F7 La1 Sn1 (space group P21/c, No. 14); DFT-r2SCAN; net magnetic moment μ: 0.00 μ_B/atom
Hg2TeO5 (space group Pna21); r²SCAN+rVV10; calculated electronic band gap: 0.98 eV